Simulation summary

formula	symmetry	system	method	result
(110)-oriented beta-NiGa surface	-	sites: 1	RPA, on RPBE's structures	RPA adsorption energy of H₂O -0.09 eV; RPA adsorption energy of NH₃ -0.08 eV; E_ads(H₂O) − E_ads(NH₃) (RPA) -0.01 eV
(111)-oriented L12 TaRh₃ surface	-	sites: 1	RPA, on RPBE's structures	RPA adsorption energy of H₂O -0.72 eV; RPA adsorption energy of NH₃ -1.04 eV; E_ads(H₂O) − E_ads(NH₃) (RPA) 0.31 eV
auricupride (Cu₃Au)	-	(111) surface plane, sites: 1	RPA, on RPBE's structures	RPA adsorption energy of H₂O -0.14 eV; RPA adsorption energy of NH₃ -0.52 eV; E_ads(H₂O) − E_ads(NH₃) (RPA) 0.37 eV
(131)-oriented RuIr₅ surface	Cmmm	sites: 1	RPA, on RPBE's structures	RPA adsorption energy of H₂O -0.58 eV; RPA adsorption energy of NH₃ -1.19 eV; E_ads(H₂O) − E_ads(NH₃) (RPA) 0.61 eV
MgCdO2	R-3m	(10-14) surface, sites: 1	the study of adsorption in the RPA (on RPBE's orbitals and r2SCAN+rVV10's structures)	RPA adsorption energy of H₂O -0.60 eV